DFT results

bare (0001) face of ruthenium, reaction MoCl5 → MoCl5* (between the inhibitors) at a full inhibitor layer of ethanol (bound by EtOH → C2H5O* + ½ H2; 5.7 per nm²), cell footprint 1.57 nm², gas pressure set to 10 Pa by transition-state theory on rev-vdW-DF2//r²SCAN+rVV10 (remark: not checked against measurements; from a constrained structure, not a true saddle; the inhibitors move aside, over an unknown barrier; the top may be a constrained point on the way into the layer; with estimated vibrations) → log10 of the reverse rate constant in s⁻¹ (400 °C) 4.3, log10 of the reaction probability per collision (400 °C) -2.3
gaseous W(CO)(NH3), name: ammine(carbonyl)tungsten by r²SCAN-D4//ωB97X-D3(BJ) (remark: not checked against measurements) → vertical ionization energy 5.56 eV, adiabatic ionization energy 5.58 eV, vertical electron affinity 0.70 eV, adiabatic electron affinity 0.91 eV
anatase polymorph of TiO₂, (100) film at +0.5% biaxial strain, space group Imma, the ideal anatase cell's axes, single domain at 0 K and fixed strain by GGA-PBEsol (remark: the same calculation in r2SCAN+rVV10 missed its lab check) → permittivity between fields of ±1 MV/cm (normal to the film) 59.4, polarization induced by 1 MV/cm (normal to the film) 5.17 μC/cm², energy density stored at 1 MV/cm (normal to the film) 2.57 J/cm³
α-quartz SiO₂ (P3₂21), germanium–germanium complex (GeSi–GeSi), charge -1, spin 1/2, about C1 symmetry, nucleus: Ge with 4 O at 1.72 to 1.75 Å, part of the defect, 2.87 Å from the atom with the most spin by HSE (remark: this charge is never the stable one) → quadrupole coupling eQVzz/h of ⁷³Ge 40.4 MHz, field-gradient asymmetry η 0.33, net spin on the atom (in its Voronoi cell) 0.023 electrons, net s spin on the atom (in its PAW sphere) -0.001 electrons, net p spin on the atom (in its PAW sphere) -0.006 electrons, net d spin on the atom (in its PAW sphere) 0.001 electrons
the gas-phase ion-pair formation e⁻ + P(vinyl)3 → P(vinyl)2⁺ + C2H3⁻ + e⁻ by r²SCAN-D4//ωB97X-D3(BJ) (remark: not checked against measurements) → thermochemical threshold energy at 0 K 9.90 eV
step in which adsorbed AlH(CH₃)₂Cl and adsorbed Rh(CO)₂ react to give adsorbed Rh(CH₃)(CO)₂ and adsorbed AlH(CH₃)Cl on Al/Rh-terminated RhAl(110) by harmonic transition-state theory on optB88-vdW//rev-vdW-DF2 (remark: the same calculation in rev-vdW-DF2 missed its lab check on barriers; the barrier may be far too high, as the path may not begin at the reactant's lowest pose) → log10 of the backward rate constant in s⁻¹ (300 °C, per site at unit coverages) 3.2
gaseous Zn(CH2SiMe3)Cl⁻, doublet, anion of: chloro(trimethylsilylmethyl)zinc by ωB97X-D3(BJ) → zero-point energy 3.746 eV
monoclinic HfO2 (P21/c), Tc on Hf's site, net spin 2 μB at charge +1 and 3 μB at charge 0 by HSE → transition level above valence band (+1/0) 1.94 eV, transition level below conduction band (+1/0) 3.78 eV
interstitial F at the coincidence interface of C54 TiSi2(001) with two sheets of graphene, most stable site, one solute atom per 0.59 nm², matched at 1:4 surface cells, rotated by 0.1°, graphene strained by -2.8% and -3.4%, with a the shortest axis and c the longest by r²SCAN+rVV10 (remark: an idealized interface, with no sites tried inside the graphene) → shortest F-Si distance from the solute 1.69 Å, shortest F-Ti distance from the solute 2.21 Å, Bader charge of the F solute -0.92 e, Voronoi volume of the F solute 15.8 Å³
the gas-phase reaction SbMe3 + NH3 → SbMe2(NH2) + CH4 by r²SCAN-D4//PBE0-D3(BJ) (remark: not checked against measurements; the barrier from the reactants' complex may be much higher) → activation enthalpy at 298 K (one step, from separated reactants) 175.4 kJ/mol
amorphous In-Ga-Zn oxide (In:Ga:Zn = 10:1:1), O atom (bonded to 2 In and 2 Zn; 3.55 Å from the defect) at interstitial H (charge +1; as a hydroxyl; nearest metals In at 2.5 Å, In at 2.6 Å, Zn at 2.8 Å, In at 3.1 Å and Ga at 3.3 Å) by r²SCAN (remark: not checked against measurements; a learned potential made the glass; without the cell's charged background, about 0.2 eV higher per unit of positive charge; with the core hole its sign may differ) → initial-state O 1s binding-energy shift (relative to its element's mean in the defect-free film) 0.12 eV, initial-state O 1s binding-energy shift (relative to the same atom without the defect) 0.36 eV
gaseous thd, name: the neutral radical of the 2,2,6,6-tetramethyl-3,5-heptanedionato ligand by ωB97X-D3(BJ) → least positive Hirshfeld charge on one CH3 group 0.01 e, most positive Hirshfeld charge on one CH3 group 0.02 e, least positive Hirshfeld charge on one C atom that bears no H -0.01 e, most positive Hirshfeld charge on one C atom that bears no H 0.15 e, least positive Hirshfeld charge on one O atom -0.23 e, most positive Hirshfeld charge on one O atom -0.22 e
wurtzite GaN (P63mc), interstitial H, net spin 1 μB at charge 0 and 0 μB at charge -1 by r²SCAN (remark: one charge is never the lowest (negative U); this method missed its lab check) → transition level above valence band (0/-1) 1.48 eV, transition level below conduction band (0/-1) 0.88 eV
Pt substituting for one Al atom at a depth of 4.7 Å in Al(111) by BEEF-vdW on rescaled rev-vdW-DF2 geometries (remark: the same calculation in rev-vdW-DF2 missed its lab check on pure metals; run without spin, though it may be magnetic) → substitution energy (Pt taken from solid Pt, Al returned to solid Al) -1.77 eV
Ga/Y co-substituted wurtzite AlN with cation-site fractions of 4.17% Ga and 4.17% Y, fully relaxed, single Al₄₄Ga₂Y₂N₄₈ SQS by r²SCAN+rVV10 (remark: this method missed its lab check) → electromechanical coupling kt² 7.2 %
chromium–hafnium neutral-atom pair in isolation, lowest potential curve found, separated-atom asymptote set to zero by scalar-relativistic PBE0 (remark: not checked against measurements; lacks spin-orbit coupling, which matters here) → interaction energy (1.6 Å apart) 4.282 eV, interaction energy (1.8 Å apart) 0.788 eV, interaction energy (2 Å apart) -0.172 eV
Ba-doped SrTiO₃ perovskite (1 Ba replacing Sr per 4 f.u.), stress-free, space group Pm, pseudocubic axes a ≤ b ≤ c by PBEsol on r²SCAN+rVV10 geometries (remark: not checked against measurements; a lower form of the perovskite cell exists) → mean Born effective charge of Ba along a 2.73 e, mean Born effective charge of Ba along b 2.76 e, mean Born effective charge of Ba along c 2.76 e, mean Born effective charge of Sr along a 2.57 e, mean Born effective charge of Sr along b 2.57 e, mean Born effective charge of Sr along c 2.57 e
first intermediate in the aqueous cleavage of the Si-N bond of Si(NHSiH3)3-NH2 (a cluster model of silicon nitride) by water (helped by acetic acid), 3 further explicit waters, etchant at 1 mol/L, associative path; at this point: adduct by B3LYP-D4/C-PCM → Si-N distance (bond to the leaving group) 2.014 Å, Si-O distance (new bond) 1.869 Å, angle between the new bond and the bond to the leaving group 176 degrees
CH₂OH adsorbed on Ir(111) with an F precoverage of 3.9 nm⁻², surface cell area 1.03 nm² by optB88-vdW//rev-vdW-DF2 (remark: the same calculation in rev-vdW-DF2 missed its lab check on clean surfaces) → formation energy (against CH4(g), H2O(g) and H2(g)) 0.07 eV, change in adsorption energy from the clean surface (positive if weaker) -0.67 eV
a-InGaZnO₄ model prepared by cooling at 3 K/ps, O atom (bonded to 3 In; 3.09 Å from the defect) at an O vacancy holding one H (charge +1; as H on metal; the missing O was bonded to 1 In and 2 Ga; nearest metals Ga at 1.5 Å, Ga at 2.0 Å, In at 2.5 Å, In at 3.2 Å and Ga at 3.6 Å) by r²SCAN (remark: such values missed their lab check; a learned potential made the glass; includes a lasting rearrangement of the glass) → quadrupole coupling C_Q of ¹⁷O 4.14 MHz, field-gradient asymmetry η 0.24
C adsorbed on Pd(100), C at 1.6 at./nm², strongest binding site by rev-vdW-DF2 → height of C above the clean surface's top atoms 0.12 Å, distance from C to the nearest Pd 2.00 Å, Bader charge of C -0.30 e
bond cleavage in isolated V(SH)₃⁻ giving V(SH)₂ + SH⁻ by ωB97M-V//ωB97X-D3(BJ) (remark: not checked against measurements) → dissociation energy at 0 K 3.06 eV
one adsorbed H atom on the bare (101̄0) surface of AlN by r²SCAN+rVV10 (remark: this method missed its lab check on barriers) → hopping diffusion barrier in the easiest direction 1.582 eV, hopping diffusion barrier in the second easiest direction 1.843 eV
wurtzite ZnO doped with 33.3% Mg on the cation sites, (0001)-oriented film at -1% epitaxial strain, biaxial, one Zn₃₂Mg₁₆O₄₈ special quasirandom structure, uniform switching through the hexagonal layered (h-BN-type) phase by HSE06 on r²SCAN+rVV10 geometries → calculated band gap (at the transition state) 3.74 eV
anatase TiO₂:Sc,F (1 Sc replacing Ti, 1 F replacing O, 16-formula-unit cell), relaxed to zero stress, lowest-energy configuration sampled by r²SCAN+rVV10 (remark: this method missed its lab check; these methods wrongly put other TiO2 phases below rutile) → energy relative to the rutile phase 10.5 meV per formula unit
the reaction ZnCl* + H* → Zn* + HCl* on Rh(111) by harmonic transition-state theory on rev-vdW-DF2 (remark: this method missed its lab check on barriers; no saddle, and the path may rise further) → log10 of the forward rate constant in s⁻¹ (200 °C, per site at unit coverages) 0.0, log10 of the forward rate constant in s⁻¹ (300 °C, per site at unit coverages) 2.4, log10 of the forward rate constant in s⁻¹ (400 °C, per site at unit coverages) 4.1, log10 of the backward rate constant in s⁻¹ (300 °C, per site at unit coverages) 12.7
gas-phase dissociative electron attachment e⁻ + Ta(OEt)4 → Ta(OEt)3⁻ + OEt by B2GP-PLYP-D3(BJ)//ωB97X-D3(BJ) (remark: not checked against measurements; spin-contaminated; a structure keeps a stray imaginary mode) → thermochemical threshold energy at 0 K 4.37 eV
process RuHCl(g) + e⁻ → RuH(g) + Cl⁺(g) + 2e⁻ by B2GP-PLYP-D3(BJ)//ωB97X-D3(BJ) (remark: not checked against measurements; a ground state's spin is unsure) → thermochemical threshold energy at 0 K 16.32 eV
Fe (Im3̄m), migration of the nitrogen interstitial, FM, p(NH₃) = p(H₂) = 1 bar, dilute limit assumed, compound formation neglected by r²SCAN + harmonic transition-state theory on rescaled RPBE geometries and vibrations (remark: the same calculation in RPBE missed its lab check on diffusivities; this functional tends to overestimate metals' moments; beyond the dilute limit, so only a formal value) → log10 of the permeability in atoms/(m s) (400 °C) 13.9, log10 of the permeability in atoms/(m s) (800 °C) 17.8
wurtzite Al₀.₆₇Sc₀.₃₃N doped with 8.33% Ga on the cation sites, (0001) film, in-plane biaxial strain +3%, a single quasi-random Al₂₈Sc₁₆Ga₄N₄₈ configuration by r²SCAN (remark: not checked against measurements) → static permittivity perpendicular to c (at fixed strain) 10.17, static permittivity along c (at fixed strain) 16.32
h-BN (P63/mmc), O on N's site, with the pure elements as reservoirs by HSE (remark: not checked against measurements) → formation energy with Fermi level in mid gap -0.30 eV, most stable charge with Fermi level in mid gap 1 e, formation energy with Fermi level at valence band top (charge +1) -3.06 eV, formation energy with Fermi level at valence band top (charge -1) 6.41 eV
zincblende GaP, substitutional vanadium on the gallium site, charge q = 0, 2S = 2 by HSE (remark: from a small supercell, whose images affect the defect strongly) → on-site force constant of V (in any direction) 13.1 eV/Å²